Simulation summary

At the r²SCAN level, ThCr2Si2-type SrCo2Si2 shows a mean Gruneisen parameter at 300 K of 0.90 and a zero point swelling of 0.46 % of volume.